vdW-DF2 run on HNMe2 adsorbed on bare NiSi(010), in the setting Pnma, whose b is the shortest axis, adsorbed without dissociation, 0.89/nm² (remark: the thin slab distorts; the surface is metastable, as it has a lower form) finished: shortest interfacial N-Si bond, adsorbate N to substrate Si = 2.08 Å
r2SCAN+rVV10 run on ZrCp(NMe2)3 adsorbed on bare CoSi2(111), ending in a Si-Co-Si trilayer, adsorbed without dissociation, 0.91/nm² finished: shortest interfacial N-Si bond, adsorbate N to substrate Si = 1.87 Å, largest-magnitude change in Zr-N bond length on adsorption (signed) = 0.321 Å, largest-magnitude change in Zr-C bond length on adsorption (signed) = 0.198 Å, largest-magnitude change in C-N bond length on adsorption (signed) = 0.043 Å